Crystal	System	Theory	Remark	Result
gaseous ZrCl3(OEt)	name: trichloro(ethoxo)zirconium	ωB97X-D3(BJ)	-	distance from central Zr to ligand Cl 2.341 Å; d(Zr–O) 1.865 Å; smallest Cl–Zr–Cl bond angle 110 degrees; ∠(Cl–Zr–Cl)_max 111 degrees; smallest chlorine–zirconium–oxygen angle 108 degrees; largest ∠Cl–Zr–O 109 degrees
gaseous ZrCl2(OEt)⁻	singlet, anion of: dichloro(ethoxo)zirconium	ωB97X-D3(BJ)	-	distance from central Zr to ligand Cl 2.413 Å; d(Zr–O) 1.925 Å; θ_Cl-Zr-Cl 126 degrees; Cl–Zr–O valence angle 117 degrees
an intermediate of the gas-phase ligand exchange ZrCl4 + Al(C2H5)3 → Zr(C2H5)Cl3 + Al(C2H5)2Cl	singlet, with both the old and the new bonds	ωB97X-D3(BJ)	-	distance between the Zr and Cl atoms whose bond is broken in the reaction 2.62 Å; Mayer bond index of the Zr-Cl bond that the reaction cleaves 0.51; distance between the Al and C atoms whose bond is broken in the reaction 2.02 Å; Mayer bond index of the Al-C bond that the reaction cleaves 0.71; separation of the zirconium and carbon atoms between which the reaction forms a bond 2.57 Å; Mayer bond order (MBO) of the Zr–C bond created during the reaction 0.41
insertion ZrCl4(g) + SiF2(g) → Zr(SiClF2)Cl3(g)	-	ωB97X-D3(BJ)	the bond is only partly broken in the product	distance in the product between the formerly bonded Zr and Cl atoms 2.69 Å; residual Zr···Cl Mayer bond order in the product after cleavage of that bond 0.43; new Zr–Si bond length in the product 2.65 Å; Mayer's bond order for the new zirconium-silicon bond in the reaction product 0.85; new Si–Cl bond length in the product 2.18 Å; Mayer's bond order for the new silicon-chlorine bond in the reaction product 0.86
gaseous ZrCl4	name: zirconium tetrachloride	ωB97X-D3(BJ)	-	distance from central Zr to ligand Cl 2.312 Å; smallest Cl–Zr–Cl bond angle 109 degrees; ∠(Cl–Zr–Cl)_max 110 degrees
the transition state of the gas-phase silylation ZrCl4 + Si2H6 → Zr(SiH3)Cl3 + SiH3Cl	singlet path	ωB97X-D3(BJ)	-	length of the breaking Zr–Cl bond 2.62 Å; Mayer bond order of the breaking Zr–Cl bond 0.46; length of the breaking Si–Si bond 2.63 Å; Mayer bond order (MBO) of the Si–Si bond being broken 0.51; forming Zr–Si bond length 2.73 Å; MBO(Zr···Si) for the bond being formed 0.57
gaseous ZrCl3(OCH2CF3)	-	PBE0-D3(BJ)	-	r(Zr-Cl) between the central atom and the ligand 2.330 Å; r(Zr-O) between the central atom and the ligand 1.883 Å; q_IAO of the central Zr 1.37 e; atoms-in-molecules (AIM) charge of the central Zr atom 2.46 e
gas-phase ligand-exchange reaction ZrCl4 + Zn(C2H5)2 → Zr(C2H5)Cl3 + Zn(C2H5)Cl	-	ωB97X-D3(BJ)	-	r(Zr–Cl) of the reacting bond in the first reactant 2.31 Å; BO_Mayer(Zr–Cl) of the reacting bond in reactant 1 1.12; q_Hirshfeld(Zr) in the first reactant 0.63 e; d(Zn–C) of the reacting bond in the second reactant 1.96 Å; MBO of the reacting Zn–C bond in reactant 2 0.97; Hirshfeld charge at the Zn center of the second reactant 0.48 e
gaseous ZrCl2(NH2)	name: amidodichlorozirconium	ωB97X-D3(BJ)	-	distance from central Zr to ligand Cl 2.353 Å; d(Zr–N) 2.008 Å; θ_Cl-Zr-Cl 127 degrees; Cl–Zr–N valence angle 116 degrees
gaseous ZrCl2(NH2)2	name: diamidodichlorozirconium	ωB97X-D3(BJ)	-	distance from central Zr to ligand Cl 2.360 Å; distance from central Zr to ligand N 2.012 Å; θ_Cl-Zr-Cl 113 degrees; smallest chlorine–zirconium–nitrogen angle 109 degrees; largest ∠Cl–Zr–N 110 degrees; θ_N-Zr-N 105 degrees
gaseous ZrCl3(OPh)⁻	doublet, anion of: trichloro(phenoxo)zirconium	ωB97X-D3(BJ)	-	distance from central Zr to ligand Cl 2.439 Å; d(Zr–O) 1.994 Å; smallest Cl–Zr–Cl bond angle 98 degrees; ∠(Cl–Zr–Cl)_max 135 degrees; smallest chlorine–zirconium–oxygen angle 96 degrees; largest ∠Cl–Zr–O 137 degrees
ZrCl4 + HI → ZrCl3I + HCl (gas-phase protonolysis)	-	ωB97X-D3(BJ)	-	r(Zr–Cl) of the reacting bond in the first reactant 2.31 Å; BO_Mayer(Zr–Cl) of the reacting bond in reactant 1 1.12; q_Hirshfeld(Zr) in the first reactant 0.63 e; d(H–I) of the reacting bond in the second reactant 1.61 Å; MBO of the reacting H–I bond in reactant 2 0.99
gaseous ZrCl3(NEtMe)⁺	doublet, cation of: trichloro(ethylmethylamido)zirconium	ωB97X-D3(BJ)	-	distance from central Zr to ligand Cl 2.287 Å; d(Zr–N) 2.225 Å; smallest Cl–Zr–Cl bond angle 110 degrees; ∠(Cl–Zr–Cl)_max 115 degrees; smallest chlorine–zirconium–nitrogen angle 102 degrees; largest ∠Cl–Zr–N 111 degrees
reactant complex (RC) of the protolysis ZrCl4(g) + N2H4(g) → Zr(NH2NH)Cl3(g) + HCl(g)	total electron spin 0	ωB97X-D3(BJ)	-	distance between the Zr and Cl atoms whose bond is broken in the reaction 2.42 Å; Mayer bond index of the Zr-Cl bond that the reaction cleaves 0.90; distance between the H and N atoms whose bond is broken in the reaction 1.01 Å; Mayer bond index of the H-N bond that the reaction cleaves 0.94; separation of the zirconium and nitrogen atoms between which the reaction forms a bond 2.35 Å; Mayer bond order (MBO) of the Zr–N bond created during the reaction 0.71
ZrCl4 + H2O2 → Zr(OOH)Cl3 + HCl protolysis transition state in the gas phase	on the singlet potential energy surface	ωB97X-D3(BJ)	-	length of the breaking Zr–Cl bond 2.72 Å; Mayer bond order of the breaking Zr–Cl bond 0.47; length of the breaking H–O bond 1.41 Å; Mayer bond order of the breaking H–O bond 0.25; forming Zr–O bond length 2.15 Å; MBO(Zr···O) for the bond being formed 0.88
gaseous ZrCl3(OEt)⁺	doublet, cation of: trichloro(ethoxo)zirconium	ωB97X-D3(BJ)	-	distance from central Zr to ligand Cl 2.277 Å; d(Zr–O) 2.127 Å; smallest Cl–Zr–Cl bond angle 113 degrees; ∠(Cl–Zr–Cl)_max 114 degrees; smallest chlorine–zirconium–oxygen angle 103 degrees; largest ∠Cl–Zr–O 110 degrees